Computed values

Crystal	Space group	Case	Functional	Result
TaW	-	thin (100)-oriented layer, ~8 Å thick, outermost Ta replaced by Mo	DFT (PBE)	electron work function 4.01 eV
MoSSe	C2/m	two-dimensional structure, 1 monolayer	HSE06@PBE	ionization potential (IP) 5.68 eV
CuPt-ordered InP0.5As0.5	-	neutral interstitial Li atom (Li_{i}), 28-atom supercell, referenced to the pure elements	SevenNet-0 (machine-learned potential)	formation energy E_f -0.76 eV
InGa2Al3N6	Cm	neutral vacant N site (Va_{N}) (next to 3 Al and 1 Ga), supercell of 36 atoms	DFT (PBE)	theoretical largest gap near E_F 1.738 eV; theoretical gap between the highest occupied and lowest unoccupied levels 0.000 eV